Calculated properties

We ran r2SCAN on Bi$_{3}$Au$_{6}$Te$_{2}$Se (Cm, monoclinic) and found that its Debye temperature derived from elastic moduli is 137.0 K.
When Ti$_{2}$SiN (R$\bar{3}$m, rhombohedral) is calculated with PBEsol, the Debye temperature derived from elastic moduli is 488.6 K.
We ran LDA on La$_{2}$AsTe (R$\bar{3}$m, rhombohedral) and found that its Debye temperature derived from elastic moduli is 258.9 K.
When MoZrSi$_{4}$C$_{6}$ (Pmm2, orthorhombic) is calculated with PBEsol, the Debye temperature derived from elastic moduli is 446.7 K.
When MgZnGe2As4 (I-4) is calculated with PBEsol, the Debye temperature derived from elastic moduli is 295.6 K.
We ran PBEsol on WZrHf$_{2}$N$_{4}$ (Pmm2, orthorhombic) and found that its Debye temperature derived from elastic moduli is 535.8 K.
When AgPN2 (I-42d) is calculated with LDA, the Debye temperature derived from elastic moduli is 554.1 K.
When AgScS2 (I-42d) is calculated with PBEsol, the Debye temperature derived from elastic moduli is 177.7 K.
We ran PBEsol on Zr$_{2}$P$_{2}$O (C2/m, monoclinic) and found that its Debye temperature derived from elastic moduli is 428.6 K.
When AgLi$_{3}$Br$_{3}$I (Cm, monoclinic) is calculated with HSE06, the Debye temperature derived from elastic moduli is 145.5 K.
We ran HSE06 on HfIrCu (Cmcm) and found that its Debye temperature derived from elastic moduli is 272.6 K.
When Hf$_{6}$C$_{2}$O (P$\bar{3}$1m, trigonal) is calculated with PBEsol, the Debye temperature derived from elastic moduli is 345.4 K.
When ordered K$_{2}$NaP$_{0.5}$Sb$_{0.5}$ (P$\bar{6}$m2, hexagonal) is calculated with PBEsol, the Debye temperature derived from elastic moduli is 220.8 K.
We ran GFN1-xTB (tight binding) on Ga$_{6}$NP$_{4}$As (R3, rhombohedral) and found that its Debye temperature derived from elastic moduli is 361.1 K.
We ran MACE-MPA-0 (machine-learned potential) on Ga5As4Sb (Cm) and found that its Debye temperature derived from elastic moduli is 271.0 K.
When Ca$_{2}$SrS$_{3}$ (P$\bar{3}$m1, trigonal) is calculated with PBEsol, the Debye temperature derived from elastic moduli is 407.5 K.
When Rb2Sb2SSe3 (P1) is calculated with PBEsol, the Debye temperature derived from elastic moduli is 127.3 K.
We ran MACE-MPA-0 (machine-learned potential) on AlGa$_{2}$N$_{2}$P (Imm2, orthorhombic) and found that its Debye temperature derived from elastic moduli is 489.1 K.
We ran PBEsol on Al$_{2}$GaAs$_{3}$ (Immm, orthorhombic) and found that its Debye temperature derived from elastic moduli is 285.6 K.
When ordered Ta$_{0.5}$Nb$_{0.5}$Sb (Pmm2, orthorhombic) is calculated with PBEsol, the Debye temperature derived from elastic moduli is 303.1 K.
When ThLi$_{2}$K$_{2}$O$_{4}$ (C2/m, monoclinic) is calculated with HSE06, the Debye temperature derived from elastic moduli is 308.6 K.
When Ta2Ru2IrCo3 (C2/m) is calculated with PBEsol, the Debye temperature derived from elastic moduli is 443.2 K.
We ran LDA on Sc2Se2Te (Immm) and found that its Debye temperature derived from elastic moduli is 294.7 K.
When LaHfRh2 (P4/mmm) is calculated with SG4, the Debye temperature derived from elastic moduli is 218.7 K.